Simulation summary

| Formula | Space group | System | Method | Remark | Result |
|---|---|---|---|---|---|
| α-quartz silica | - | (S_O–Sn_Si) defect complex, total magnetic moment 0 μB for q = +2 and 1 μB for q = +1, metastable configuration at q = +1 | HSE06 | it has rearranged away from the named sites; one charge is never the lowest (negative U); such values missed their lab check | relaxation energy in charge state +2, from the equilibrium geometry of charge state +1 1.60 eV; relaxation energy in charge state +1, from the equilibrium geometry of charge state +2 1.92 eV |
| diamond cubic silicon | - | (Sn_Si–C_i) defect complex, spin-polarized, total moment 1 μB at charge state +1 and 0 μB at charge state 0 | DD-r2SCAN | such values missed their lab check | relaxation energy in charge state +1, from the equilibrium geometry of charge state 0 0.10 eV; Huang–Rhys factor in charge state +1, starting from the geometry of charge state 0 3.4; effective phonon energy ħΩ in charge state +1, along the +1/0 configuration coordinate 29 meV; relaxation energy in charge state 0, from the equilibrium geometry of charge state +1 0.10 eV; Huang–Rhys factor in charge state 0, starting from the geometry of charge state +1 3.5; effective phonon energy ħΩ in charge state 0, along the +1/0 configuration coordinate 30 meV |
| diamond-cubic germanium | - | (Bi_Ge–P_Ge) defect complex, spin-polarized, total moment 0 μB at charge state +2 and 1 μB at charge state +1 | HSE06 | one charge is never the lowest (negative U); the pair isn't bound at some charges; such values missed their lab check | relaxation energy in charge state +2, from the equilibrium geometry of charge state +1 0.22 eV; Huang–Rhys factor in charge state +2, starting from the geometry of charge state +1 14; effective phonon energy ħΩ in charge state +2, along the +2/+1 configuration coordinate 15 meV; effective phonon energy ħΩ in charge state +1, along the +2/+1 configuration coordinate 11 meV |
| bixbyite indium oxide | Ia-3 | (N_O–V_In) defect complex, In site, CN = 6 (O), d_avg = 2.19 Å, M = 1 μB (q = +1), 2 μB (q = 0), metastable at q = +1 | HISS | one charge is never the lowest (negative U); such values missed their lab check | relaxation energy in charge state +1, from the equilibrium geometry of charge state 0 1.62 eV; Huang–Rhys factor in charge state +1, starting from the geometry of charge state 0 59; effective phonon energy ħΩ in charge state +1, along the +1/0 configuration coordinate 25 meV; relaxation energy in charge state 0, from the equilibrium geometry of charge state +1 1.76 eV; Huang–Rhys factor in charge state 0, starting from the geometry of charge state +1 58; effective phonon energy ħΩ in charge state 0, along the +1/0 configuration coordinate 28 meV |
| hexagonal lanthanum oxide | - | point defect C_La, total magnetic moment 1 μB for q = 0 and 0 μB for q = -1, metastable configuration at q = 0 | HISS | it has rearranged away from the named sites; one charge is never the lowest (negative U); such values missed their lab check | relaxation energy in charge state 0, from the equilibrium geometry of charge state -1 2.10 eV; relaxation energy in charge state -1, from the equilibrium geometry of charge state 0 2.06 eV |
| zinc-blende GaAs | F-43m | Rh on Ga's site, net spin 2 μB at charge 0 and 3 μB at charge -1 | HISS | the spin is unsure; such values missed their lab check | relaxation energy in charge state 0, from the equilibrium geometry of charge state -1 0.17 eV; Huang–Rhys factor in charge state 0, starting from the geometry of charge state -1 11; effective phonon energy ħΩ in charge state 0, along the 0/-1 configuration coordinate 15 meV; relaxation energy in charge state -1, from the equilibrium geometry of charge state 0 0.18 eV; Huang–Rhys factor in charge state -1, starting from the geometry of charge state 0 11; effective phonon energy ħΩ in charge state -1, along the 0/-1 configuration coordinate 15 meV |
| wurtzite gallium nitride | P63mc | (S_N–V_N) defect complex, spin-polarized, total moment 1 μB at charge state +1 and 0 μB at charge state 0 | DD-r2SCAN | such values missed their lab check | relaxation energy in charge state +1, from the equilibrium geometry of charge state 0 0.74 eV; Huang–Rhys factor in charge state +1, starting from the geometry of charge state 0 25; effective phonon energy ħΩ in charge state +1, along the +1/0 configuration coordinate 25 meV; relaxation energy in charge state 0, from the equilibrium geometry of charge state +1 0.74 eV; Huang–Rhys factor in charge state 0, starting from the geometry of charge state +1 23; effective phonon energy ħΩ in charge state 0, along the +1/0 configuration coordinate 28 meV |
| ferroelectric orthorhombic hafnium oxide | - | point defect Mg_Hf, total magnetic moment 1 μB for q = +1 and 0 μB for q = 0, metastable configuration at q = 0 | HISS | the same atoms are lower as another defect; such values missed their lab check | relaxation energy in charge state +1, from the equilibrium geometry of charge state 0 1.50 eV; Huang–Rhys factor in charge state +1, starting from the geometry of charge state 0 43; effective phonon energy ħΩ in charge state +1, along the +1/0 configuration coordinate 31 meV; relaxation energy in charge state 0, from the equilibrium geometry of charge state +1 1.58 eV; Huang–Rhys factor in charge state 0, starting from the geometry of charge state +1 41; effective phonon energy ħΩ in charge state 0, along the +1/0 configuration coordinate 34 meV |
| HfZrO4 | Pc | Ti on Hf's site, net spin 0 μB at charge 0 and 1 μB at charge -1 | r²SCAN | such values missed their lab check | relaxation energy in charge state 0, from the equilibrium geometry of charge state -1 0.93 eV; Huang–Rhys factor in charge state 0, starting from the geometry of charge state -1 17; effective phonon energy ħΩ in charge state 0, along the 0/-1 configuration coordinate 47 meV; relaxation energy in charge state -1, from the equilibrium geometry of charge state 0 0.90 eV; Huang–Rhys factor in charge state -1, starting from the geometry of charge state 0 18; effective phonon energy ħΩ in charge state -1, along the 0/-1 configuration coordinate 44 meV |
| cubic yttrium oxide | - | point defect Zn_Y, on Y bonded to 6 O at 2.28 Å on average, magnetization 0 μB per cell at charge -1 and 1 μB per cell at charge -2 | r²SCAN | it has rearranged away from the named sites; one charge is never the lowest (negative U); one charge would lose its carrier to a band; such values missed their lab check | relaxation energy in charge state -1, from the equilibrium geometry of charge state -2 1.73 eV |
| rutile tin dioxide | P42/mnm | point defect Ti_Sn, spin-polarized, total moment 1 μB at charge state +1 and 0 μB at charge state 0 | HSE06 | from an extrapolated curve; such values missed their lab check | relaxation energy in charge state +1, from the equilibrium geometry of charge state 0 1.10 eV; Huang–Rhys factor in charge state +1, starting from the geometry of charge state 0 32 |
| 4H-silicon carbide | - | (As_Si–V_Si) defect complex, Si h site and Si k site, spin polarization 1 μB at q=-2, 0 μB at q=-3, metastable atomic arrangement at q=-2 | r²SCAN | such values missed their lab check | relaxation energy in charge state -2, from the equilibrium geometry of charge state -3 0.27 eV; Huang–Rhys factor in charge state -2, starting from the geometry of charge state -3 3.6; effective phonon energy ħΩ in charge state -2, along the -2/-3 configuration coordinate 64 meV; relaxation energy in charge state -3, from the equilibrium geometry of charge state -2 0.35 eV; Huang–Rhys factor in charge state -3, starting from the geometry of charge state -2 4.4; effective phonon energy ħΩ in charge state -3, along the -2/-3 configuration coordinate 72 meV |
| beta-gallium oxide | C2/m | (N_O–V_O) defect complex, first O site 4-coordinate by Ga, mean 2.01 Å, second O site 3-coordinate by Ga, mean 1.87 Å, spin-only moments 1 μB (charge +2) and 0 μB (charge +1), charge +1 in a higher-lying local minimum | HSE06 | such values missed their lab check | relaxation energy in charge state +2, from the equilibrium geometry of charge state +1 1.10 eV; Huang–Rhys factor in charge state +2, starting from the geometry of charge state +1 25; effective phonon energy ħΩ in charge state +2, along the +2/+1 configuration coordinate 38 meV; relaxation energy in charge state +1, from the equilibrium geometry of charge state +2 1.12 eV; Huang–Rhys factor in charge state +1, starting from the geometry of charge state +2 25; effective phonon energy ħΩ in charge state +1, along the +2/+1 configuration coordinate 39 meV |
| wurtzite zinc oxide | P63mc | point defect Te_O, spin-polarized, total moment 0 μB at charge state +2 and 1 μB at charge state +1 | HSE06 | a lower electronic state was found; such values missed their lab check | relaxation energy in charge state +2, from the equilibrium geometry of charge state +1 1.34 eV |
| ZrSiO4 | I41/amd | Al on Si's site, net spin 1 μB at charge 0 and 0 μB at charge -1 | HSE06 | the same atoms are lower as another defect; from an extrapolated curve; such values missed their lab check | relaxation energy in charge state 0, from the equilibrium geometry of charge state -1 1.07 eV; Huang–Rhys factor in charge state 0, starting from the geometry of charge state -1 25 |
| wurtzite aluminum nitride | P63mc | point defect Au_Al, spin-polarized, total moment 1 μB at charge state -1 and 0 μB at charge state -2 | HSE06 | such values missed their lab check | relaxation energy in charge state -1, from the equilibrium geometry of charge state -2 0.65 eV; Huang–Rhys factor in charge state -1, starting from the geometry of charge state -2 21; effective phonon energy ħΩ in charge state -1, along the -1/-2 configuration coordinate 23 meV; relaxation energy in charge state -2, from the equilibrium geometry of charge state -1 0.72 eV; Huang–Rhys factor in charge state -2, starting from the geometry of charge state -1 26; effective phonon energy ħΩ in charge state -2, along the -1/-2 configuration coordinate 21 meV |
| baddeleyite (zirconia) | - | point defect Zr_i, spin-polarized, total moment 0 μB at charge state +2 and 1 μB at charge state +1 | r²SCAN | a lower electronic state was found; such values missed their lab check | relaxation energy in charge state +2, from the equilibrium geometry of charge state +1 0.70 eV; Huang–Rhys factor in charge state +2, starting from the geometry of charge state +1 17; effective phonon energy ħΩ in charge state +2, along the +2/+1 configuration coordinate 31 meV; relaxation energy in charge state +1, from the equilibrium geometry of charge state +2 0.67 eV; Huang–Rhys factor in charge state +1, starting from the geometry of charge state +2 16; effective phonon energy ħΩ in charge state +1, along the +2/+1 configuration coordinate 30 meV |
| carbon | Fd-3m | (As_C–H_i) defect complex, total magnetic moment 1 μB for q = +1 and 0 μB for q = 0, metastable configuration at q = +1 | HSE06 | the pair isn't bound at some charges; such values missed their lab check | relaxation energy in charge state +1, from the equilibrium geometry of charge state 0 0.41 eV; Huang–Rhys factor in charge state +1, starting from the geometry of charge state 0 7.3; effective phonon energy ħΩ in charge state +1, along the +1/0 configuration coordinate 57 meV; relaxation energy in charge state 0, from the equilibrium geometry of charge state +1 0.50 eV; Huang–Rhys factor in charge state 0, starting from the geometry of charge state +1 6.7; effective phonon energy ħΩ in charge state 0, along the +1/0 configuration coordinate 75 meV |
| zinc-blende ZnSe | - | point defect V_Zn, spin-polarized, total moment 1 μB at charge state +1 and 0 μB at charge state 0 | HISS | the same atoms are lower as another defect; from an extrapolated curve; such values missed their lab check | relaxation energy in charge state +1, from the equilibrium geometry of charge state 0 0.34 eV; Huang–Rhys factor in charge state +1, starting from the geometry of charge state 0 25 |
| zinc-blende ZnS | F-43m | P on S's site, net spin 0 μB at charge +1 and 1 μB at charge 0 | HISS | a lower electronic state was found; such values missed their lab check | relaxation energy in charge state +1, from the equilibrium geometry of charge state 0 1.08 eV; relaxation energy in charge state 0, from the equilibrium geometry of charge state +1 2.99 eV |
| α-alumina | - | point defect As_Al, total magnetic moment 1 μB for q = -3 and 0 μB for q = -4, metastable configuration at q = -3 | r²SCAN | one charge is never the lowest (negative U); an unsure charge correction; such values missed their lab check | relaxation energy in charge state -3, from the equilibrium geometry of charge state -4 1.54 eV; Huang–Rhys factor in charge state -3, starting from the geometry of charge state -4 51; effective phonon energy ħΩ in charge state -3, along the -3/-4 configuration coordinate 24 meV; relaxation energy in charge state -4, from the equilibrium geometry of charge state -3 1.84 eV; Huang–Rhys factor in charge state -4, starting from the geometry of charge state -3 46; effective phonon energy ħΩ in charge state -4, along the -3/-4 configuration coordinate 34 meV |
| zinc-blende gallium phosphide | - | point defect Pd_Ga, spin-polarized, total moment 2 μB at charge state -1 and 1 μB at charge state -2 | HISS | the spin is unsure; such values missed their lab check | relaxation energy in charge state -1, from the equilibrium geometry of charge state -2 0.19 eV; Huang–Rhys factor in charge state -1, starting from the geometry of charge state -2 10; effective phonon energy ħΩ in charge state -1, along the -1/-2 configuration coordinate 17 meV; relaxation energy in charge state -2, from the equilibrium geometry of charge state -1 0.18 eV; Huang–Rhys factor in charge state -2, starting from the geometry of charge state -1 9.9; effective phonon energy ħΩ in charge state -2, along the -1/-2 configuration coordinate 16 meV |
| tetragonal SrTiO3 | I4/mcm | Mo on Ti's site, net spin 1 μB at charge +1 and 2 μB at charge 0 | r²SCAN | depends on the cell's size; may include a distortion of the host itself; such values missed their lab check | relaxation energy in charge state +1, from the equilibrium geometry of charge state 0 0.63 eV; Huang–Rhys factor in charge state +1, starting from the geometry of charge state 0 14; effective phonon energy ħΩ in charge state +1, along the +1/0 configuration coordinate 30 meV; effective phonon energy ħΩ in charge state 0, along the +1/0 configuration coordinate 26 meV |
| rutile titanium dioxide | - | point defect Cu_Ti, spin-polarized, total moment 2 μB at charge state -1 and 1 μB at charge state -2 | HSE06 | depends on the cell's size; such values missed their lab check | relaxation energy in charge state -1, from the equilibrium geometry of charge state -2 0.84 eV; Huang–Rhys factor in charge state -1, starting from the geometry of charge state -2 32; effective phonon energy ħΩ in charge state -1, along the -1/-2 configuration coordinate 20 meV; relaxation energy in charge state -2, from the equilibrium geometry of charge state -1 0.84 eV; Huang–Rhys factor in charge state -2, starting from the geometry of charge state -1 31; effective phonon energy ħΩ in charge state -2, along the -1/-2 configuration coordinate 21 meV |